First-principles data

compound	case	functional	smallest interatomic distance between non-bonded adsorbate H and surface Si atoms [Å]
SiMe4 adsorbed on α-cristobalite SiO2(101) with 4.9 F per nm²	molecularly adsorbed at 0.61 per nm²	r2SCAN+rVV10	3.08